DFT results

- low-density amorphous InGaZnO4 (5.24 g/cm³), H atom (neighbours Ga at 1.65 Å (which has 3 O), Zn at 1.74 Å (3 O); nearest O at 2.40 and 2.59 Å) at an O vacancy holding one H (charge +1; as H on metal; the missing O was bonded to 1 Ga and 2 Zn; nearest metals Ga at 1.9 Å, Zn at 2.1 Å, Zn at 2.2 Å, Zn at 3.0 Å and Ga at 3.0 Å): HSE06 on r2SCAN geometries (remark: such values missed their lab check, which had only other elements; a learned potential made the glass; includes a lasting rearrangement of the glass) C_Q(²H) 0.088 MHz, asymmetry parameter of the nuclear quadrupole interaction 0.10